formula & space group & case & theory & calculated energy band gap [eV] \\
\hline
MoCrC & #156 & (112̄0) slab, d_slab = 7.3 Å & LDA & 0.00 \\